First-principles data

| compound | case | functional | remark | result |
|---|---|---|---|---|
| chlorine substituting for silicon at the Σ3 (112)[1-10] symmetric tilt grain boundary in fluorite CoSi2 | on the most open Si site of the GB, 1 solute/1.04 nm² | DFT (r2SCAN) | not checked against measurements | segregation energy from a substitutional site in bulk CoSi2 (negative if bound) -1.17 eV |
| atom of sulfur in place of silicon at the coincidence boundary between Si-terminated (111) CoSi2 and N-terminated (0001) TaN of the WC structure type | areal solute density 1/0.86 nm⁻², commensurate 7:12 surface cells, θ = 10.9°, ε(TaN) = -2.2%, -2.2% | RPBE | not checked against measurements; an idealized interface, with no sites tried inside the TaN; a lower structure may exist; the clean interface may be only metastable | segregation energy from a substitutional site in bulk CoSi2 (negative if bound) (most stable site) -0.61 eV |